[MACE-MPA-0 (machine-learned potential)] Zr2BiNaO6 [Imm2]: V/N = 13.9 Å3/atom